an N vacancy near the interface of SiO2 on the polar faces of Al0.25Ga0.75N, 5.9 Å into the Al0.25Ga0.75N from interface 2, the N face, (000-1), of Al0.25Ga0.75N against SiO2, at a site bonded to 2 Al + 2 Ga / TASK (remark: one site in one model; not converged with the cell's size; an unsure charge correction; the same calculation in HSE06 missed its lab check) / (+3/+1) charge transition level above the VBM of Al₀.₂₅Ga₀.₇₅N 0.74 eV
Ga2Al-coordinated Se replacing an N dangling-bond atom near the Si₃N₄/Al₀.₂₅Ga₀.₇₅N interface on the polar faces of Al₀.₂₅Ga₀.₇₅N, interface 2 (Si₃N₄ on N-polar Al₀.₂₅Ga₀.₇₅N(0001̄)), 1.1 Å into the Al₀.₂₅Ga₀.₇₅N / HISS (remark: one site in one model; a metastable level in HSE06; the carrier is trapped on other atoms nearby; the same calculation in HSE06 missed its lab check) / (-1/-2) charge transition level above the VBM of Al₀.₂₅Ga₀.₇₅N 4.17 eV